Calculated properties

crystal, case, method, remark, segregation energy from substitutional solution in bulk ruthenium (negative when the solute is bound) [eV]
rhodium impurity at the (101̄2)[12̄10] symmetric tilt boundary in hexagonal close-packed ruthenium, "replacing Ru at the most open boundary site, coverage of one solute atom per 0.69 nm²", DFT (r2SCAN), this method missed its lab check, -0.09